Calculations on orthorhombic In1 S3 Y1 (Pnma) with DFT-PBEsol yield a bulk modulus B0 of 71 GPa.
Calculations on monoclinic Al6 Hf4 Nb1 W1 (C2/m) with PET-OMat-S (machine-learned potential) yield a formation energy per atom of -0.3 eV per atom.